First-principles data

Task: estimate the HSE result for orthorhombic Al2 Co1 Pt1 (space group Pmc21) (same cell size and shape as CoCuAl2).
Answer: net magnetization 0.32 μB per atom

Q: What does r2SCAN+D3(BJ) give for trigonal Nb2 O1 Se3 (space group P3m1)?
A: The DOS near EF (about ±0.2 eV) is 0.945 states/eV per atom.

Q: What does r²SCAN give for ZrSc5Ru2Pt4 (space group I4/mmm)?
A: The calculated VBM–CBM gap is 0.00 eV.

Task: estimate the PET-MAD-S 1.6 (machine-learned potential) result for rock-salt MgSe (space group Fm-3m) (-0.75% uniaxial strain along [111]).
Answer: cell volume per atom 20.4 Å³/atom

Task: estimate the TASK result for Ti2CuPd5 (space group I4/mmm).
Answer: DOS near EF (about ±0.2 eV) 0.653 states/eV per atom, spin polarization around the Fermi energy 90.39 % and largest local magnetic moment (spin contribution) 0.662 μB

Task: estimate the r2SCAN+D3(BJ) result for trigonal S2 Se1 Sn2 Te1 (space group P3m1) (uniaxially strained by +0.5% along [1-100]).
Answer: DOS near EF (about ±0.2 eV) 0.182 states/eV per atom, total energy per atom referenced to zero strain 0.173 meV per atom and uniaxial stress (tension positive) 0.371 GPa

Q: What does GGA-PBEsol give for rhombohedral As2 Cs3 Ga3 H3 Sb1 (space group R3) (remark: doubtful)?
A: The reciprocal of the direction-averaged inverse hole effective mass is 0.134 m₀.

Task: estimate the SCAN+rVV10 result for rhombohedral Sb1 Sc1 Sn1 Te4 (space group R3m) (uniaxially strained by +1% along [0001]).
Answer: cell volume per atom 31.5 Å³/atom

Task: estimate the LDA result for Mg3CdO4 (space group C2/m).
Answer: heat of formation -2.38 eV atom⁻¹

Task: estimate the LDA result for Ti2PdAg (space group Fm-3m).
Answer: DOS near EF (about ±0.2 eV) 1.551 states/eV per atom, average vF 2.433 10⁵ m/s and largest local magnetic moment (spin contribution) 0.000 μB

Q: What does HISS give for In4SbBi3 (space group P-43m)?
A: The calculated VBM–CBM gap is 0.00 eV.

Task: estimate the r2SCAN+D3(BJ) result for triclinic Cu2C4N2H4IBr (space group P1).
Answer: calculated VBM–CBM gap 0.95 eV

Task: estimate the r²SCAN result for LaYInAl (space group F-43m) (on the lattice of LaYInZn).
Answer: lowest ω_opt(Γ) (< 0 if imaginary) 125.5 1/cm

Task: estimate the r2SCAN+D4 result for orthorhombic zinc gallate (space group Imma).
Answer: cell volume per atom 10.2 Å³/atom

Task: estimate the GGA-PBEsol result for hexagonal C1 N1 Ta1 W1 (space group P-6m2).
Answer: calculated VBM–CBM gap 0.00 eV

Task: estimate the revTPSS result for cubic Ag1 Pd1 (space group Fd-3m) (remark: doubtful: it includes the strain energy of another functional's geometry).
Answer: relative energy E_rel vs. the CuPt-type polymorph 1.27 meV per atom

Task: estimate the LDA result for trigonal Ca3 Cu2 (space group P-3m1).
Answer: calculated VBM–CBM gap 0.00 eV

Q: What does HSE give for Ag3NiAl4 (space group P4/mmm)?
A: The DOS near EF (about ±0.2 eV) is 0.239 states/eV per atom.

Q: What does r2SCANh give for lithium niobate-type zinc metagermanate?
A: The cell volume per atom is 9.4 Å³/atom.

Task: estimate the PBEsol+U result for cubic Ba2 Mn1 O6 Zr1 (space group Fm-3m) (remark: not the ground state).
Answer: cell volume per atom 13.0 Å³/atom

Task: estimate the PET-OMat-S (machine-learned potential) result for rhombohedral Cu3 Mg2 S4 Te1 (space group R3m) (uniaxially strained by -1.5% along [0001]).
Answer: lowest ω_opt(Γ) (< 0 if imaginary) 18.94 1/cm

Task: estimate the r²SCAN result for InGa3P4 (space group P3m1) (-1.2% biaxial strain in the (10-10) plane) (remark: doubtful).
Answer: mean high-frequency relative permittivity 9.225 and polarization-averaged long-wavelength refractive index 3.037

Q: What does MACE-MPA-0 (machine-learned potential) give for InAl3SbAs3 (space group Pm) (remark: without LO-TO splitting)?
A: The highest-frequency Γ mode without LO–TO splitting is 336 1/cm.

Q: What does r²SCAN give for antiperovskite Mn3CuN (space group Pm-3m) (remark: not the ground state)?
A: The lowest ω_opt(Γ) (< 0 if imaginary) is 146.4 1/cm.